First-principles data

Compound & Case & Functional & Remark & Result \\
\hline
gaseous SnF4(NMe3) & name: tetrafluoro(trimethylamine)tin & G0W0@ωB97X-D3(BJ)//ωB97X-D3(BJ) & not checked against measurements & BE of occupied level 2 (levels counted from the highest, degeneracies grouped) 13.7 eV; BE of occupied level 3 (levels counted from the highest, degeneracies grouped) 14.1 eV; BE of occupied level 4 (levels counted from the highest, degeneracies grouped) 14.3 eV; BE of occupied level 5 (levels counted from the highest, degeneracies grouped) 14.3 eV; BE of occupied level 6 (levels counted from the highest, degeneracies grouped) 14.5 eV; BE of occupied level 7 (levels counted from the highest, degeneracies grouped) 14.7 eV \\
gaseous ZnCpMe & name: (cyclopentadienyl)(methyl)zinc & G0W0@ωB97X-D3(BJ)//ωB97X-D3(BJ) & not checked against measurements & BE of occupied level 2 (levels counted from the highest, degeneracies grouped) 10.0 eV; BE of occupied level 3 (levels counted from the highest, degeneracies grouped) 13.2 eV; BE of occupied level 4 (levels counted from the highest, degeneracies grouped) 13.8 eV; BE of occupied level 5 (levels counted from the highest, degeneracies grouped) 16.1 eV; BE of occupied level 6 (levels counted from the highest, degeneracies grouped) 16.4 eV; BE of occupied level 7 (levels counted from the highest, degeneracies grouped) 17.7 eV \\
gaseous Li(dmae) & name: (2-dimethylaminoethoxo)lithium & G0W0@ωB97X-D3(BJ)//ωB97X-D3(BJ) & not checked against measurements & BE of occupied level 2 (levels counted from the highest, degeneracies grouped) 8.1 eV; BE of occupied level 3 (levels counted from the highest, degeneracies grouped) 9.9 eV; BE of occupied level 4 (levels counted from the highest, degeneracies grouped) 12.1 eV; BE of occupied level 5 (levels counted from the highest, degeneracies grouped) 12.4 eV; BE of occupied level 6 (levels counted from the highest, degeneracies grouped) 12.7 eV; BE of occupied level 7 (levels counted from the highest, degeneracies grouped) 13.8 eV \\
gaseous SbCl3(PMe3) & name: trichloro(trimethylphosphine)antimony & G0W0@ωB97X-D3(BJ)//ωB97X-D3(BJ) & not checked against measurements & BE of occupied level 2 (levels counted from the highest, degeneracies grouped) 10.0 eV; BE of occupied level 3 (levels counted from the highest, degeneracies grouped) 10.9 eV; BE of occupied level 4 (levels counted from the highest, degeneracies grouped) 11.1 eV; BE of occupied level 5 (levels counted from the highest, degeneracies grouped) 12.2 eV; BE of occupied level 6 (levels counted from the highest, degeneracies grouped) 12.7 eV; BE of occupied level 7 (levels counted from the highest, degeneracies grouped) 13.3 eV \\
gaseous MgCl(SMe) & name: chloro(methanethiolato)magnesium & G0W0@ωB97X-D3(BJ)//ωB97X-D3(BJ) & not checked against measurements & BE of occupied level 2 (levels counted from the highest, degeneracies grouped) 10.1 eV; BE of occupied level 3 (levels counted from the highest, degeneracies grouped) 11.6 eV; BE of occupied level 4 (levels counted from the highest, degeneracies grouped) 12.6 eV; BE of occupied level 5 (levels counted from the highest, degeneracies grouped) 12.9 eV; BE of occupied level 6 (levels counted from the highest, degeneracies grouped) 15.1 eV; BE of occupied level 7 (levels counted from the highest, degeneracies grouped) 19.9 eV \\
gaseous AlBr3(C2H4) & name: tribromo(ethylene)aluminium & G0W0@ωB97X-D3(BJ)//ωB97X-D3(BJ) & not checked against measurements & BE of occupied level 2 (levels counted from the highest, degeneracies grouped) 10.8 eV; BE of occupied level 3 (levels counted from the highest, degeneracies grouped) 10.9 eV; BE of occupied level 4 (levels counted from the highest, degeneracies grouped) 11.1 eV; BE of occupied level 5 (levels counted from the highest, degeneracies grouped) 12.4 eV; BE of occupied level 6 (levels counted from the highest, degeneracies grouped) 12.8 eV; BE of occupied level 7 (levels counted from the highest, degeneracies grouped) 14.6 eV \\
gaseous InCl2(NEtMe) & name: dichloro(ethylmethylamido)indium & G0W0@ωB97X-D3(BJ)//ωB97X-D3(BJ) & not checked against measurements & BE of occupied level 2 (levels counted from the highest, degeneracies grouped) 11.3 eV; BE of occupied level 3 (levels counted from the highest, degeneracies grouped) 11.3 eV; BE of occupied level 4 (levels counted from the highest, degeneracies grouped) 11.5 eV; BE of occupied level 5 (levels counted from the highest, degeneracies grouped) 11.9 eV; BE of occupied level 6 (levels counted from the highest, degeneracies grouped) 12.2 eV; BE of occupied level 7 (levels counted from the highest, degeneracies grouped) 12.3 eV \\
gaseous SnMeI3 & name: triiodo(methyl)tin & G0W0@ωB97X-D3(BJ)//ωB97X-D3(BJ) & not checked against measurements & BE of occupied level 2 (levels counted from the highest, degeneracies grouped) 10.0 eV; BE of occupied level 3 (levels counted from the highest, degeneracies grouped) 10.2 eV; BE of occupied level 4 (levels counted from the highest, degeneracies grouped) 11.7 eV; BE of occupied level 5 (levels counted from the highest, degeneracies grouped) 11.9 eV; BE of occupied level 6 (levels counted from the highest, degeneracies grouped) 15.0 eV; BE of occupied level 7 (levels counted from the highest, degeneracies grouped) 15.8 eV \\
gaseous Bi(NMe2)3 & name: tris(dimethylamido)bismuth & G0W0@ωB97X-D3(BJ)//ωB97X-D3(BJ) & not checked against measurements & BE of occupied level 2 (levels counted from the highest, degeneracies grouped) 7.8 eV; BE of occupied level 3 (levels counted from the highest, degeneracies grouped) 8.7 eV; BE of occupied level 4 (levels counted from the highest, degeneracies grouped) 9.9 eV; BE of occupied level 5 (levels counted from the highest, degeneracies grouped) 10.8 eV; BE of occupied level 6 (levels counted from the highest, degeneracies grouped) 11.3 eV; BE of occupied level 7 (levels counted from the highest, degeneracies grouped) 12.7 eV \\
gaseous Mg(SH)2 & name: bis(sulfanyl)magnesium & G0W0@ωB97X-D3(BJ)//ωB97X-D3(BJ) & not checked against measurements & BE of occupied level 2 (levels counted from the highest, degeneracies grouped) 10.4 eV; BE of occupied level 3 (levels counted from the highest, degeneracies grouped) 11.3 eV; BE of occupied level 4 (levels counted from the highest, degeneracies grouped) 13.8 eV; BE of occupied level 5 (levels counted from the highest, degeneracies grouped) 21.8 eV \\
gaseous SnCl4(thf) & name: tetrachloro(tetrahydrofuran)tin & G0W0@ωB97X-D3(BJ)//ωB97X-D3(BJ) & not checked against measurements & BE of occupied level 2 (levels counted from the highest, degeneracies grouped) 11.3 eV; BE of occupied level 3 (levels counted from the highest, degeneracies grouped) 11.6 eV; BE of occupied level 4 (levels counted from the highest, degeneracies grouped) 12.0 eV; BE of occupied level 5 (levels counted from the highest, degeneracies grouped) 12.1 eV; BE of occupied level 6 (levels counted from the highest, degeneracies grouped) 12.5 eV; BE of occupied level 7 (levels counted from the highest, degeneracies grouped) 13.1 eV \\
gaseous SnF4(CO) & name: carbonyltetrafluorotin & G0W0@ωB97X-D3(BJ)//ωB97X-D3(BJ) & not checked against measurements & BE of occupied level 2 (levels counted from the highest, degeneracies grouped) 15.2 eV; BE of occupied level 3 (levels counted from the highest, degeneracies grouped) 15.6 eV; BE of occupied level 4 (levels counted from the highest, degeneracies grouped) 15.6 eV; BE of occupied level 5 (levels counted from the highest, degeneracies grouped) 16.9 eV; BE of occupied level 6 (levels counted from the highest, degeneracies grouped) 17.4 eV; BE of occupied level 7 (levels counted from the highest, degeneracies grouped) 18.3 eV \\
gaseous InBr3(SMe2) & name: tribromo(dimethyl sulfide)indium & G0W0@ωB97X-D3(BJ)//ωB97X-D3(BJ) & not checked against measurements & BE of occupied level 2 (levels counted from the highest, degeneracies grouped) 10.3 eV; BE of occupied level 3 (levels counted from the highest, degeneracies grouped) 10.5 eV; BE of occupied level 4 (levels counted from the highest, degeneracies grouped) 11.3 eV; BE of occupied level 5 (levels counted from the highest, degeneracies grouped) 11.6 eV; BE of occupied level 6 (levels counted from the highest, degeneracies grouped) 12.9 eV; BE of occupied level 7 (levels counted from the highest, degeneracies grouped) 14.3 eV \\
gaseous AlCl3(PH3) & name: trichloro(phosphine)aluminium & G0W0@ωB97X-D3(BJ)//ωB97X-D3(BJ) & not checked against measurements & BE of occupied level 2 (levels counted from the highest, degeneracies grouped) 11.7 eV; BE of occupied level 3 (levels counted from the highest, degeneracies grouped) 12.0 eV; BE of occupied level 4 (levels counted from the highest, degeneracies grouped) 13.2 eV; BE of occupied level 5 (levels counted from the highest, degeneracies grouped) 13.4 eV; BE of occupied level 6 (levels counted from the highest, degeneracies grouped) 15.5 eV; BE of occupied level 7 (levels counted from the highest, degeneracies grouped) 15.9 eV \\
gaseous AlMe & name: methylaluminium & G0W0@ωB97X-D3(BJ)//ωB97X-D3(BJ) & not checked against measurements & BE of occupied level 2 (levels counted from the highest, degeneracies grouped) 12.3 eV; BE of occupied level 3 (levels counted from the highest, degeneracies grouped) 13.8 eV; BE of occupied level 4 (levels counted from the highest, degeneracies grouped) 21.8 eV \\